First-principles data

* bare tetragonal SrTiO3(001), SrO-ended, ordered monolayer of the carboxylic acid C11H5F17O2 (R-COOH → RCOO* + H*, R = 1H,1H,2H,2H-perfluorodecyl, H* on a surface anion), 2.2 molecules per nm², 2 per cell: rev-vdW-DF2 (remark: not checked against measurements) reaction energy per molecule relative to the uncoated surface and gas-phase molecules (negative = favorable) -2.95 eV, reaction energy per unit area relative to the uncoated surface and gas-phase molecules (negative = favorable) -6.5 eV/nm²
* bare (101̄0) surface of AlN, ordered monolayer of the carboxylic acid C19H38O2 (R-COOH → RCOO* + H*, R = octadecyl, H* on a surface anion), 3.24 molecules per nm², 1 per cell: r²SCAN+rVV10 on rev-vdW-DF2 geometries (remark: not checked against measurements) reaction energy per molecule relative to the uncoated surface and gas-phase molecules (negative = favorable) -6.17 eV
* bare (110) surface of RuAl, ordered monolayer of the thiol C12H23F3S (R-SH → RS* + ½ H2, R = 12,12,12-trifluorododecyl), 3.19 molecules per nm², 2 per cell: rev-vdW-DF2 (remark: not checked against measurements; r2SCAN+rVV10's magnetism here may be an artefact) reaction energy per molecule relative to the uncoated surface and gas-phase molecules (negative = favorable) -3.07 eV, reaction energy per unit area relative to the uncoated surface and gas-phase molecules (negative = favorable) -9.8 eV/nm², bare-substrate work function 4.95 eV
* bare Ta(110), ordered monolayer of the thiol C6H5F9S (R-SH → RS* + ½ H2, R = 1H,1H,2H,2H-perfluorohexyl), 2.61 molecules per nm², 1 per cell: r²SCAN+rVV10 on rev-vdW-DF2 geometries (remark: not checked against measurements) reaction energy per molecule relative to the uncoated surface and gas-phase molecules (negative = favorable) -3.74 eV, bare-substrate work function 5.02 eV
* bare monoclinic HfO2(001), ordered monolayer of the carboxylic acid C8H8O2 (R-COOH → RCOO* + H*, R = benzyl, H* on a surface anion), 2.53 molecules per nm², 2 per cell: BEEF-vdW on rev-vdW-DF2 geometries (remark: not checked against measurements; the surface may rebuild to a lower form; includes a rearrangement of the surface) reaction energy per molecule relative to the uncoated surface and gas-phase molecules (negative = favorable) -2.38 eV
* unpassivated (110) face of rutile-structured TiO₂, ordered monolayer of the phosphonic acid C7H9O3P (R-PO(OH)2 → RPO3H* + H*, R = benzyl, H* on a surface anion), 3.49 molecules per nm², 2 per cell: r²SCAN+rVV10 on rev-vdW-DF2 geometries (remark: not checked against measurements; sensitive to the slab's thickness; protons moved, so the layer isn't quite the equation's product) reaction energy per molecule relative to the uncoated surface and gas-phase molecules (negative = favorable) -2.92 eV
* adsorbate-free Mo(110) surface, ordered monolayer of the sulfonic acid C10H5F17O3S (R-SO3H → RSO3* + ½ H2, R = 1H,1H,2H,2H-perfluorodecyl), 2.38 molecules per nm², 1 per cell: BEEF-vdW on rev-vdW-DF2 geometries (remark: not checked against measurements) reaction energy per molecule relative to the uncoated surface and gas-phase molecules (negative = favorable) -2.91 eV, bare-substrate work function 4.80 eV
* adsorbate-free Au(111) surface, ordered monolayer of the thiol C6H5F9S (R-SH → RS* + ½ H2, R = 1H,1H,2H,2H-perfluorohexyl), 2.75 molecules per nm², 1 per cell: BEEF-vdW on rev-vdW-DF2 geometries (remark: not checked against measurements; without the metal adatoms that real thiolates bind; without the herringbone reconstruction) reaction energy per molecule relative to the uncoated surface and gas-phase molecules (negative = favorable) -0.56 eV
* bare (110) surface of NiAl, ordered monolayer of the thiol C12H26S (R-SH → RS* + ½ H2, R = dodecyl), 4.33 molecules per nm², 1 per cell: rev-vdW-DF2 (remark: not checked against measurements) reaction energy per molecule relative to the uncoated surface and gas-phase molecules (negative = favorable) -2.07 eV, reaction energy per unit area relative to the uncoated surface and gas-phase molecules (negative = favorable) -9.0 eV/nm², bare-substrate work function 4.95 eV
* adsorbate-free Ag(111) surface, ordered monolayer of the alcohol C4H10O (R-OH → RO* + ½ H2, R = butyl), 5.56 molecules per nm², 2 per cell: rev-vdW-DF2 (remark: not checked against measurements) reaction energy per molecule relative to the uncoated surface and gas-phase molecules (negative = favorable) 0.01 eV, reaction energy per unit area relative to the uncoated surface and gas-phase molecules (negative = favorable) 0.1 eV/nm², bare-substrate work function 4.77 eV
* adsorbate-free Pt(111) surface, ordered monolayer of the thiol C11H25NS (R-SH → RS* + ½ H2, R = 11-aminoundecyl), 3.75 molecules per nm², 1 per cell: r²SCAN+rVV10 on rev-vdW-DF2 geometries (remark: not checked against measurements) reaction energy per molecule relative to the uncoated surface and gas-phase molecules (negative = favorable) -2.76 eV, bare-substrate work function 5.83 eV
* bare Ir(111), ordered monolayer of the carboxylic acid C12H22O2 (R-COOH → RCOO* + ½ H2, R = undec-10-enyl), 3.93 molecules per nm², 1 per cell: r²SCAN+rVV10 on rev-vdW-DF2 geometries (remark: not checked against measurements; a thicker slab probably binds a little more strongly) reaction energy per molecule relative to the uncoated surface and gas-phase molecules (negative = favorable) -1.73 eV
* (001) face of bare monoclinic WO₃, ordered monolayer of C6H6O (R-OH → RO* + H*, R = phenyl, H* on a surface anion), 1.84 molecules per nm², 1 per cell: BEEF-vdW on rev-vdW-DF2 geometries (remark: not checked against measurements; protons moved, so the layer isn't quite the equation's product) reaction energy per molecule relative to the uncoated surface and gas-phase molecules (negative = favorable) -0.77 eV
* adsorbate-free Cu(100) surface, ordered monolayer of C6H6O (R-OH → RO* + ½ H2, R = phenyl), 4.51 molecules per nm², 2 per cell: BEEF-vdW on rev-vdW-DF2 geometries (remark: not checked against measurements) reaction energy per molecule relative to the uncoated surface and gas-phase molecules (negative = favorable) -0.37 eV, bare-substrate work function 4.73 eV
* adsorbate-free W(110) surface, ordered monolayer of the phosphonic acid C6H7O3P (R-PO(OH)2 → RPO3H* + ½ H2, R = phenyl), 4.04 molecules per nm², 2 per cell: rev-vdW-DF2 (remark: not checked against measurements; a ring has leant over, and binds through its carbons; a proton has passed between the heads, so the equation gives their average form) reaction energy per molecule relative to the uncoated surface and gas-phase molecules (negative = favorable) -3.22 eV, reaction energy per unit area relative to the uncoated surface and gas-phase molecules (negative = favorable) -13.0 eV/nm²
* bare Al(111), ordered monolayer of the alkyne C10H18 (R-C≡CH → RCC* + ½ H2, R = octyl), 4.15 molecules per nm², 2 per cell: r²SCAN+rVV10 on rev-vdW-DF2 geometries (remark: not checked against measurements; a thicker slab binds a little more weakly) reaction energy per molecule relative to the uncoated surface and gas-phase molecules (negative = favorable) -1.10 eV